First-principles data

Cs3RbBr8 (Cm) was studied in r2SCAN+SOC, where its ΔH_mix relative to CsBr2 (C2/m) and RbBr2 (C2/m) equals 2.382 meV/atom.